Simulation summary

| Crystal | Symmetry | Case | Method | Remark | Magnetic moment per atom [μ_B/atom] |
|---|---|---|---|---|---|
| MgV2Cl6 | C2/m | sheet, 2 layers | r2SCAN+D3(BJ) | not the ground state | 0.67 |
| AuSc | - | (110) surface slab, around 14 angstroms thick, outermost scandium swapped out for titanium | HSE06 | - | 0.35 |
| V2OH2F2 | C2/c, monoclinic | - | HISS | - | 0.57 |
| LaRuCo2 | R3m | (11-20) surface, 6.2 Å film | r2SCAN | - | 1.07 |
| CoIr3Ru | C2/m, monoclinic | (100) surface, 9.7 Å thick | r2SCAN | - | 0.42 |
| Co3Ru5 | P3m1, trigonal | (11-20) surface, 5.3 Å thick | PBEsol | - | 0.64 |
| Cr2O3 | - | (010) surface slab, with a thickness of about 8 Å | MS-B86bl | not the ground state | 1.20 |
| L12 Al3Tm | - | - | r2SCAN | - | 0.38 |
| RhCo3Ir2 | Pmm2, orthorhombic | - | PBEsol | doubtful | 0.74 |
| EuIrSn2 | Cmcm | (001) surface, 7.5 Å film | PBEsol | - | 1.73 |
| Al4Mn | - | (110) surface slab, parent-cubic {210} orientation, thickness of about 9 Å, with replacement of the outermost aluminum by gallium | r2SCAN | - | 0.60 |
| FeTlK2O4 | I-4, tetragonal | - | N12 | not the ground state | 0.62 |